Compound & Symmetry & System & Method & Result \\
\hline
BiGeTe3 & P-31m & elements: Ge and Te & r2SCAN & minimum Ge/Te site-exchange energy 2.85 eV \\
MgTi$_{4}$N$_{5}$ & Immm & - & r2SCAN, for its lowest face & surface energy 1.40 J m-2; work function 2.83 eV \\
TiMoRe$_{2}$ & Fm$\bar{3}$m & - & r2SCAN & average volume per atom 15.1 Å³ per atom \\
Hg$_{3}$BeS$_{4}$ & Pmn2$_{1}$ & - & r2SCAN+rVV10 & total magnetic moment per atom 0.00 μ_B/atom \\
double perovskite Sr$_{2}$MnMoO$_{6}$ & P2$_{1}$/c & neutral O vacancy, O-rich & r2SCAN+U & energy of formation 4.16 eV \\
Cu3V4O12 & Im-3 & - & r2SCAN & formation energy per atom -1.96 eV/atom \\
CuCd$_{24}$Zn$_{7}$O$_{32}$ & Cm & - & r2SCAN & bulk elastic modulus 114 GPa \\
La$_{2}$CoO$_{4}$ & P4$_{2}$/ncm & neutral O vacancy & r2SCAN+U & vacancy-induced change in total magnetic moment 0.00 μ_B \\
Ti2PdCu2 & Immm & - & r2SCAN & formation energy per atom -0.26 eV/atom \\
BaSrFe$_{4}$O$_{8}$ & P$\bar{3}$1m & start: r²SCAN & spin-polarised G0W0@r2SCAN (with PBEsol+U's spin-orbit coupling added) & spin–orbit-corrected G₀W₀(r²SCAN) bandgap 4.21 eV; splitting between majority- and minority-spin CBMs in r²SCAN-based G0W0 with spin-orbit interaction 0.00 eV; E(lowest empty d) − E$_{CBM}$ (G₀W₀/r²SCAN + SOC) 0.00 eV \\
SrCu2GeS4 & P3221 & (0001) surface & r2SCAN & surface formation energy 0.55 J m-2 \\
stannite-type Cu$_{2}$ZnSiTe$_{4}$ & - & - & r2SCAN & area-weighted mean surface energy from the Wulff construction 0.41 J m-2; Wulff area ratio A$_{hkl}$/A$_{total}$ for the dominant form 42 %; flatness of the Wulff construction 1.107; crystal elongation from the Wulff construction 1; equilibrium morphology sphericity 0.95; formation energy E$_{f}$ of 5 nm NPs -0.143 eV/atom \\